When a free-standing (010) film of 6 cation layers cut from antipolar orthorhombic (Pbca) HfO2 (indexed on a 10.0 × 5.2 × 5.0 Å cell, with 2 × (O replaced by NH) on each face per 50 Å² cell) is calculated with one-shot HSE06 on r2SCAN+rVV10 orbitals and geometries (remark: not checked against measurements; the bare film is only metastable; sensitive to the arrangement of H), the ionisation energy change ΔIE from the bare film (bulk band-edge reference, two-face average) is -1.34 eV.